Computed values

An O atom (bonded to 3 In and 1 Ga; 3.33 Å from the defect) at an O vacancy (charge 0; the missing O was bonded to 3 In; nearest metals In at 1.8 Å, In at 2.3 Å, In at 2.3 Å, Ga at 3.6 Å and Zn at 3.6 Å) in InGaZnO<sub>4</sub> (amorphous, low density, 5.53 g/cm³) was studied in DFT-r2SCAN (remark: such values missed their lab check; a learned potential made the glass), where its quadrupole coupling C_Q of ¹⁷O equals -3.15 MHz and its field-gradient asymmetry η equals 0.34.